Calculated properties

r²SCAN gives In2Sb2B3N7 (Imm2) (on the lattice of In2Al2B3N7) a calculated VBM–CBM gap of 0.0 eV. SevenNet-0 (machine-learned potential) predicts that BaCuZnAl (R3m) has an average volume per atom of 24 Å^3/atom.